DFT results

Within DFT (r2SCAN), Si: silicon with 3 C, 1 O and 1 H added, in charge state −1, structure 7e0282 is found to have a ΔE vs. initial structure of -3.33 eV.